First-principles data

formula, symmetry, functional, result
Ag2GaSbS4, Pmn21, r²SCAN, shortest Ga–S distance 2.25 Å; shortest Sb–S distance 2.48 Å; shortest Ag–S distance 2.54 Å
La3NiC4, C2/m, r²SCAN, nearest-neighbour spacing d(C–C) 1.33 Å; shortest Ni–C distance 1.79 Å; shortest La–C distance 2.61 Å
Ba2Pd2Zn, Immm, r²SCAN, shortest Pd–Zn distance 2.66 Å; shortest Ba–Pd distance 3.34 Å
Au1 Rb2 Sb1, Cmcm, r²SCAN+rVV10, shortest Au–Sb distance 2.66 Å; shortest Rb–Au distance 3.60 Å
Ge2 K2 Se5, P2₁/m, r²SCAN+rVV10, shortest Ge–Se distance 2.28 Å; shortest K–Se distance 3.15 Å
O6 P2 Pd1, C2/c, r²SCAN, shortest P–O distance 1.49 Å; shortest Pd–O distance 2.00 Å
KTlHg2Cl8, P-1, r²SCAN+rVV10, shortest Hg–Cl distance 2.35 Å; shortest Tl–Cl distance 2.48 Å; shortest K–Cl distance 3.01 Å
Mg3 Rh4 Sn1, R3̄m, r²SCAN, shortest Mg–Rh distance 2.66 Å; shortest Rh–Sn distance 2.67 Å
Al1 Hf1 Ir2 Sr1, I4̄m2, r²SCAN, shortest Hf–Ir distance 2.63 Å; shortest Ir–Al distance 2.63 Å; shortest Sr–Ir distance 3.29 Å
F6 Rh1 Ru1, P312, r²SCAN, shortest Ru–F distance 1.99 Å; shortest Rh–F distance 2.00 Å
Al2 Au9 Ca1, I4₁/amd, r²SCAN, shortest Au–Al distance 2.66 Å; nearest-neighbour spacing d(Au–Au) 2.73 Å; shortest Ca–Au distance 3.32 Å
Ag3 Au4 Pd2, C2/m, r²SCAN, shortest Pd–Au distance 2.81 Å; shortest Pd–Ag distance 2.83 Å; nearest-neighbour spacing d(Ag–Ag) 2.84 Å
Cl1 I1 O1 Rb4, Cmcm, r²SCAN+rVV10, shortest Rb–O distance 2.65 Å; shortest Rb–Cl distance 3.55 Å; shortest Rb–I distance 3.56 Å
Br1 Cl4 Ga1 Pb1, C2/m, r²SCAN+rVV10, shortest Ga–Cl distance 2.18 Å; shortest Pb–Br distance 2.82 Å
K2Li2CdF6, C2/m, r²SCAN, shortest Li–F distance 1.74 Å; shortest Cd–F distance 2.21 Å; shortest K–F distance 2.66 Å
Ga2 Nb1 Rh3, P4/mmm, r²SCAN, shortest Rh–Ga distance 2.56 Å; shortest Nb–Rh distance 2.81 Å
Mg1 Zn2 Zr1, P4/mmm, r²SCAN, shortest Mg–Zn distance 2.86 Å; shortest Zr–Zn distance 2.86 Å
C2 Cr2 Sc1, Fddd, r²SCAN, shortest Cr–C distance 1.91 Å; shortest Sc–C distance 2.34 Å
Li2PHSe4, Pmn21, r²SCAN, shortest H–Se distance 1.47 Å; shortest P–Se distance 2.17 Å; shortest Li–Se distance 2.52 Å
Co1 Pt2 Rh1, P4mm, r²SCAN, shortest Co–Rh distance 2.56 Å; shortest Co–Pt distance 2.62 Å; nearest-neighbour spacing d(Pt–Pt) 2.72 Å
Ag2 Au6 Pd3, C2/m, r²SCAN, nearest-neighbour spacing d(Au–Au) 2.82 Å; nearest-neighbour spacing d(Pd–Pd) 2.84 Å; shortest Pd–Ag distance 2.85 Å; shortest Pd–Au distance 2.85 Å
LaPdGaGe2, I-4m2, r²SCAN, nearest-neighbour spacing d(Ge–Ge) 2.50 Å; shortest Ga–Ge distance 2.57 Å; shortest Pd–Ge distance 2.57 Å; shortest La–Ge distance 3.35 Å
Pd1 Pt2 Rh6, P4₂/mnm, r²SCAN, nearest-neighbour spacing d(Rh–Rh) 2.64 Å; shortest Rh–Pt distance 2.68 Å; shortest Pd–Pt distance 2.73 Å
ordered CoSe₁.₅S₀.₅, C2/m, r²SCAN+rVV10, shortest Co–S distance 2.21 Å; shortest Co–Se distance 2.34 Å
Cd6TiO8, Fm-3m, r²SCAN, shortest Ti–O distance 1.99 Å; shortest Cd–O distance 2.33 Å
W2Mn4Al3C3, C2/c, r²SCAN, shortest W–C distance 2.01 Å; shortest Mn–C distance 2.02 Å; shortest Mn–Al distance 2.73 Å
Nb2Rh3Zn, P4/mmm, r²SCAN, shortest Rh–Zn distance 2.61 Å; shortest Nb–Rh distance 2.73 Å
Ca1 In1 Se3 Tl1, Cmcm, r²SCAN+rVV10, shortest In–Se distance 2.54 Å; shortest Ca–Se distance 2.97 Å; shortest Tl–Se distance 3.34 Å
BaMgIrSi, P4/nmm, r²SCAN, shortest Ir–Si distance 2.39 Å; nearest-neighbour spacing d(Mg–Mg) 2.91 Å; shortest Ba–Si distance 3.39 Å
Bi1 Na2 Np1 Se4, P2/m, r²SCAN+rVV10, shortest Np–Se distance 2.94 Å; shortest Bi–Se distance 2.95 Å; shortest Na–Se distance 3.02 Å
Fe8 Nb3 Zr1, R3m, r²SCAN, nearest-neighbour spacing d(Fe–Fe) 2.45 Å; shortest Nb–Fe distance 2.81 Å; shortest Zr–Fe distance 2.88 Å
BaInF5, P212121, r²SCAN, shortest In–F distance 2.09 Å; shortest Ba–F distance 2.64 Å